{"formula": "amorphous HfO2 surface with an OH density of 6.7 nm⁻²", "case": "reaction HfCl4 → HfCl3* + Cl* at a full inhibitor layer of ethanol (bound by EtOH + OH* → C2H5O* + H2O; 5.9 per nm²), less one molecule per cell,, 1.19 nm² of surface per supercell", "xc": "ωB97M-V//r2SCAN+rVV10", "remark": "not checked against measurements; one patch of a glass that a learned potential made", "E(adsorbed products) − E(separated reactants) [eV]": -1.40}
{"formula": "the reaction MoO(NH)Cl* → MoOCl* + NH* on Mo/N-terminated β-Mo2N(001)", "xc": "rev-vdW-DF2", "remark": "this method puts whole depositions too far uphill", "reaction energy E_rxn, non-interacting separate adsorbates [eV]": -0.47}
{"formula": "the reaction Ru(C2H5)Cl3* + H* → RuCl3* + C2H6* on Al-terminated RuAl(100)", "xc": "RPBE//rev-vdW-DF2", "remark": "this method puts whole depositions too far uphill; a bond is so stretched that an adsorbate may be little more than its pieces", "reaction energy E_rxn, non-interacting separate adsorbates [eV]": -0.14}
{"formula": "CH2NH2* → CH2* + NH2* on Al/Ni-terminated NiAl(110)", "xc": "r2SCAN+rVV10//rev-vdW-DF2", "remark": "not checked against measurements", "reaction energy E_rxn, non-interacting separate adsorbates [eV]": 0.11}